With r²SCAN, we obtain for TiIn2Sn (space group Pbam) a maximum on-site magnetic moment of 0.80 μB, a saturation magnetisation μ_0M_s of 0.00 T, a magnitude of the spin polarization at the Fermi level of 0.00 % and an energetic preference for ferromagnetism over the lowest-lying alternative ordering of -14 meV per magnetic atom.
With r²SCAN, we obtain for TaMoCrC (space group P4mm) a maximum on-site magnetic moment of 2.91 μB, a saturation magnetisation μ_0M_s of 0.00 T, a magnitude of the spin polarization at the Fermi level of 0.00 % and an energetic preference for ferromagnetism over the lowest-lying alternative ordering of -328 meV per magnetic atom.